Simulation summary

Formula, Space group, Method, Shear modulus [GPa], Young's modulus [GPa]
KCd2MnO4(OH)4, P-1, r²SCAN, 11, 28
MgIn2GeN4, I-42m, r²SCAN, 70, 181